First-principles data

[DFT-PBEsol] wurtzite InN, neutral In vacancy defect, under -1.5% of biaxial strain in the (0001) plane, 36-atom cell (remark: doubtful: the moment doesn't fit the electron count, so bands are partly filled on this k-mesh): total magnetic moment per cell = 2.852 μB, maximum site-projected spin moment = 0.526 μB
[DFT-PBE] Ti2N2S in Cmc2_1: conduction-band effective mass = 0.96 m_e
[DFT (LDA)] SnGe2SeTe2(11-20) surface in P3m1, 4.1 Å film: avg. NN distance rNN = 2.659 angstrom, z_max − z_min of the slab's atomic positions = 2.236 angstrom, shortest interatomic distance = 2.521 angstrom
[DFT-PBEsol] L12 VPt3(1 1 1) surface, 6.8 Å film: work function = 5.35 eV
[HSE06+D4] MgZn3S3Te in P3m1: theoretical largest gap near EF = 1.357 eV, theoretical ε(lowest unoccupied) − ε(highest occupied) = 1.357 eV
[DFT-PBEsol] LaVN2F2(1 1 0) surface in Imma, 8.0 Å film: electron affinity (EA) = 3.97 eV
[PET-OMat-S (machine-learned potential)] w-BN in P6_3mc, neutral native N interstitial, 36-atom cell, N-rich: defect formation enthalpy ΔHf = 8.35 eV
[DFT-r2SCAN] ordered Ge0.25Si0.75(11-20) surface in R3m, 5.8 Å film, hydrogen-capped: electron affinity (EA) = 3.20 eV